{"compound": "Pt", "space_group": "Fm-3m", "system": "neutral Pt interstitial (Pt_{i}), 27-atom cell, from the pure elements", "method": "DFT (r2SCAN)", "remark": "doubtful", "defect formation energy [eV]": 7.99}
{"compound": "PtIrSi2(010) slab", "space_group": "P21/m", "system": "3.5 Å film", "method": "DFT-PBEsol", "E_surf [J/m^2]": 1.67}
{"compound": "AlB2P3(110) slab", "space_group": "Cmc21", "system": "15.5 Å film", "method": "MACE-MPA-0 (machine-learned potential)", "E_surf [J/m^2]": 0.83}
{"compound": "Bi2Ti4O11", "space_group": "C2/m", "system": "Sn substituting for Bi, 1 in 4", "method": "DFT-PBE", "lattice constant a [Å]": 14.95, "lattice constant b [Å]": 3.786, "unit cell dimension c [Å]": 10.32, "avg. dopant–NN distance (5 neighbors) [Å]": 2.267, "ΔV/V (per-atom volumes) [%]": 0.161}
{"compound": "NbScLiNa3N4", "space_group": "Pm", "method": "DFT-PBEsol", "average volume per atom [Å3/atom]": 15.4}
{"compound": "VSe(11-20) slab", "space_group": "P63/mmc", "system": "7.3 Å film", "method": "PW91", "remark": "not the ground state", "workfunction [eV]": 4.36}
{"compound": "fcc Pd(001) slab", "system": "13.8 Å film", "method": "DFT-PBE", "density of states N(E) averaged over approximately EF ± 0.2 eV [states/eV per atom]": 2.264}
{"compound": "B31 NiSi(100) slab", "system": "13.0 Å film", "method": "DFT-PBEsol", "density of states N(E) averaged over approximately EF ± 0.2 eV [states/eV per atom]": 0.453}
{"compound": "GaAgAsBr", "space_group": "Cc", "method": "optB88-vdW", "remark": "doubtful: it includes the strain energy of another functional's geometry", "E_f [eV per atom]": -0.29}
{"compound": "Ti2C", "space_group": "Fd-3m", "system": "(001) surface, 4.3 Å film", "method": "DFT-PBE", "E_surf [J/m^2]": 1.87}
{"compound": "PdLi2H4(101) slab", "space_group": "I4/mmm", "system": "7.4 Å film", "method": "DFT-PBEsol", "ionisation energy [eV]": 5.69}
{"compound": "Ir2Sr", "space_group": "Fd-3m", "system": "Ru at the Ir position (RuIr), 1 in 16", "method": "vdW-DF-cx", "remark": "doubtful: it includes the strain energy of another functional's geometry", "substitutional energy [eV]": 0.81}